DFT results

[DFT-PBEsol] ZrScCo4Si4 (Cmmm): mean distance from Zr to its 16 nearest neighbours = 2.951 Å